First-principles data

Task: estimate the rVV10 result for Au2CS3 [P21/m, #11].
Answer: volume 21.2 Å³ per atom

Task: estimate the DFT-HSE06 result for HfIrAuIn [F-43m, #216].
Answer: density of states within about 0.2 eV of the Fermi level 0.441 states/eV per atom, mean Fermi velocity 6.404 10⁵ m/s, elastic constant C11 175.3 GPa, elastic constant C12 175.6 GPa and elastic constant C44 65.06 GPa

Task: estimate the DFT-PBEsol result for K3Ta2BiO9 [P-3m1] (+0.75% biaxial strain in the (0001) plane).
Answer: volume 13.3 Å³ per atom

Task: estimate the vdW-DF3-opt1 result for IrBiSe [P213].
Answer: formation energy -0.25 eV per atom